## tetragonal AgHfSc4 (P4/mmm)
r2SCAN+rVV10 results
density of states within about 0.2 eV of the Fermi level: 1.428 states/eV per atom